Calculated properties

PBEsol gives randomly placed Ru atoms on Ni sites in NiSi (space group Pnma) (12.0 per 100 lattice sites, or 24% of the Ni sites) (remark: a cell changed shape, which a film might not allow) a typical distance from Ru to the nearest Ru of 2.88 Å, a typical distance from Ru to the nearest Ni of 2.76 Å, a typical distance from Ru to the nearest Si of 2.33 Å, a typical distance from Ni to the nearest Ni of 2.70 Å, a typical distance from Ni to the nearest Si of 2.29 Å and a typical distance from Si to the nearest Si of 2.61 Å.